Formula, Case, Functional, Remark, ¹⁷O C_Q [MHz], η (EFG)
amorphous InGaZnO4 generated with a cooling rate of 270 K/ps, "O atom (neighbours Ga at 1.78 Å (which has 4 O), Zn at 1.94 Å (4 O), Zn at 2.00 Å (3 O); 2.73 Å from the defect) at an O vacancy holding one H (charge +1; as H on metal; the missing O was bonded to 1 In, 1 Ga and 2 Zn; nearest metals Zn at 1.6 Å, In at 2.2 Å, Zn at 2.6 Å, Ga at 3.1 Å and In at 3.4 Å)", r²SCAN, such values missed their lab check; a learned potential made the glass; includes a lasting rearrangement of the glass, 4.33, 0.63